DFT results

Calculations on a MgHfPtPd(110) slab (F-43m) (11.4 Å film) with HISS yield a work function of 4.12 eV.
With r²SCAN, we obtain for the neutral point defect Ne_i in hexagonal close-packed Ba (36-atom cell) a largest shift of a host atom of 0.177 Å.
With AM05, we obtain for the neutral point defect Ru_Ni in BaNiRuGe2 (I-4m2) (25-atom cell, from the pure elements) (remark: doubtful: it includes the strain energy of another functional's geometry) a formation energy of 0.30 eV.
Calculations on the point defect Te_Sb (site 5 of 5) in In2Al6As3Sb5 (R3m) (1 in 15) with GGA-PBEsol (remark: doubtful: it relaxed to a cell whose proportions differ from the given one's by over 8%) yield a substitution energy of 0.25 eV.
Calculations on the point defect N_O (next to 3 Ir) in TiIr3O8 (R-3) (1 in 16) with GGA-PBEsol yield a substitution energy of 1.69 eV.
Calculations on a BaPdCuSb2(100) slab (P4/nmm) (9.3 Å film) with HSE yield a density of states within about 0.2 eV of the Fermi level of 0.333 states/eV per atom.
With r²SCAN, we obtain for the point defect Pb_Sn (site 2 of 2) in SnGeO4 (Pmmm) (1 in 6) a lattice constant a of 3.060 Å, a lattice constant b of 6.517 Å, a lattice constant c of 6.570 Å, a mean distance from the doped site to its 6 nearest neighbours of 2.095 Å and a change in volume per atom of 1.443 %.
With r2SCAN+rVV10, we obtain for Mo2W6Cr (Immm) a formation energy of 0.06 eV per atom.
With PET-OMat-S (machine-learned potential), we obtain for HfZr2Ga2 (P4/mbm) a shear modulus (Hill average) of 70.89 GPa, a Young's modulus (Hill average) of 176.3 GPa, an elastic constant C11 of 215.7 GPa, an elastic constant C12 of 62.44 GPa, an elastic constant C13 of 84.16 GPa and an elastic constant C33 of 146.1 GPa.
With HSE, we obtain for Te substituting for Si in Mg2SiO4 (P-3m1) (1 in 6) a lattice constant a of 6.039 Å, a lattice constant c of 4.875 Å, a mean distance from the doped site to its 4 nearest neighbours of 1.980 Å and a change in volume per atom of 3.837 %.
Calculations on a Ni2MnGa(100) slab (I4/mmm) (5.6 Å film) with MS0 yield a density of states within about 0.2 eV of the Fermi level of 0.609 states/eV per atom, a spin polarisation near the Fermi level of -21.73 % and a largest spin moment on one atom of 4.126 μB.
Calculations on Ti2TaSi5Ge (P1) with PET-OMAD-S (machine-learned potential) yield a shear modulus (Hill average) of 104.9 GPa, a Young's modulus (Hill average) of 254.6 GPa, a highest zone-centre vibration of the computed cell of 379.9 cm⁻¹, an energy of mixing from Ti2TaGe6 and Ti2TaSi6 in the C222 structure of 6.199 meV/atom, a Poisson's ratio (Hill average) of 0.214 and a longitudinal speed of sound in a polycrystal of 6.737 km/s.
With HSE, we obtain for CsK3Hf4Te8 (R3m) a computed band gap of 0.00 eV.
With r²SCAN, we obtain for Pt2Ni5Ga2 (C2/m) a lattice constant a of 11.11 Å, a lattice constant b of 3.581 Å, a lattice constant c of 5.842 Å, a density of 12.40 g/cm³, a mean distance to the nearest neighbour of 2.493 Å and a β of the conventional cell of 108.5 °.
With r2SCAN+D3(BJ), we obtain for a 2D sheet of SiP (R3m) (2 layers) an electron affinity of 4.55 eV.
With r2SCAN+SOC, we obtain for the point defect Br_B (6-fold site) in Ru2B3 (P6_3/mmc) (1 in 24) a substitution energy of 7.34 eV.
Calculations on Y10FeNiTe8 (P4/m) with r²SCAN yield a computed band gap of 0.00 eV.
With HSE, we obtain for the (100) surface of SrPdAgSi2 (I-4m2) (4.3 Å film) (remark: doubtful: it includes the strain energy of another functional's geometry) a surface energy of 0.90 J/m².
With DFT-LDA, we obtain for a CdZn3S3Se(010) slab (Cm) (7.8 Å film) an electron affinity of 4.21 eV.
Calculations on Ti2Cu3Al (Cmmm) with GGA-PBEsol yield a formation energy of -0.15 eV per atom.
Calculations on the neutral point defect V_Rh (site 3 of 3) in Y4Rh3Pt (P4/mmm) (32-atom cell, from the pure elements) with r2SCAN+SOC (remark: doubtful: it includes the strain energy of another functional's geometry) yield a formation energy of 1.50 eV.
With GGA-PBEsol, we obtain for Mg4PdAl (I422) a lowest optical phonon at the zone centre (negative if imaginary) of 114.8 cm⁻¹.
Calculations on GaAl4P2As3 (I-4m2) with GGA-PBEsol yield a bulk modulus of 77 GPa.
Calculations on the neutral point defect V_Y (9-fold site) in Y5InAl2 (Fmmm) (32-atom cell, from the pure elements) with GGA-PBEsol yield a formation energy of 2.47 eV.
Calculations on Rb3Li2I5 (Immm) with HISS yield a computed widest gap near the Fermi level of 4.896 eV and a computed gap between filled and empty levels of 4.896 eV.
Calculations on the point defect Mn_Cr (site 2 of 2) in LaCr4Se8 (R-3m) (1 in 8) with r²SCAN yield a density of states within about 0.4 eV of the Fermi level of 0.255 states/eV per atom, a spin polarisation near the Fermi level of 77.94 %, a net spin moment of the cell of 23.05 μB and a largest spin moment on one atom of 3.414 μB.
With GGA-PBEsol, we obtain for SrCaHfBiO6 (Cm) (remark: doubtful: the cell and its end members may not have kept one structure) an energy of mixing from Ca2HfBiO6 and Sr2HfBiO6 in the C2/m structure of 3.474 meV/atom.
Calculations on the point defect Bi_Hg (next to 4 Te) in Hg2Zn5Se2Te5 (P1) (1 in 4) with r²SCAN yield a substitution energy of 1.53 eV.
With SOGGA, we obtain for an Au5Cu(100) slab (Cmmm) (9.8 Å film) (remark: doubtful: it includes the strain energy of another functional's geometry) a surface energy of 1.43 J/m².
With TM, we obtain for a slab model of the (001) surface of Ra2AuO3 (about 13 Å thick (on the ordered crystal's own axes), with Ba for the outermost Ra) a work function of 1.59 eV.
With HSE, we obtain for a TiTaMo3(110) slab (Fmm2) (10.4 Å film) (remark: doubtful: the average over energy may be far from the value at the Fermi level itself, and can even change the other way) a density of states within about 0.2 eV of the Fermi level of 0.697 states/eV per atom.
Calculations on RbNaCdSe2 (Cccm) with RS-DDH yield a computed band gap of 2.72 eV.